| crystal | space group | theory | result |
|---|---|---|---|
| orthorhombic VRhLiO4 | Imma | DFT (r2SCAN) | largest atomic moment 0.78 μB; magnetisation 0.00 T; lead of parallel spins over the best other order -4.3 meV per magnetic atom |
| Ac2NiMnO6 | R-3 | PBE+U | largest atomic moment 2.86 μB; magnetisation 0.46 T; lead of parallel spins over the best other order 37 meV per magnetic atom |
| monoclinic MnCoPN3 | Cc | r²SCAN+rVV10 | largest atomic moment 3.54 μB; magnetisation 0.00 T; lead of parallel spins over the best other order -430 meV per magnetic atom |
| rhombohedral MnCsCl4 | R-3 | r²SCAN+U+rVV10 | largest atomic moment 3.77 μB; magnetisation 0.27 T; lead of parallel spins over the best other order 26 meV per magnetic atom |
| LuScFe3Co | R-3m | DFT (r2SCAN) | largest atomic moment 2.61 μB; magnetisation 0.89 T; size of the spin polarisation at Fermi level 2 %; lead of parallel spins over the best other order 181 meV per magnetic atom |
| monoclinic RhNa5O4 | C2/m | DFT (r2SCAN) | largest atomic moment 1.12 μB; magnetisation 0.00 T; lead of parallel spins over the best other order -4 meV per magnetic atom |
| orthorhombic Fe3O5 | Cmcm | r²SCAN+U | largest atomic moment 3.87 μB; magnetisation 0.00 T; size of the spin polarisation at Fermi level 0.0 %; lead of parallel spins over the best other order -132 meV per magnetic atom |
| Ca2CrWO6 | P21/c | DFT-PBE | largest atomic moment 2.03 μB; magnetisation 0.20 T; size of the spin polarisation at Fermi level 79 %; lead of parallel spins over the best other order 38 meV per magnetic atom |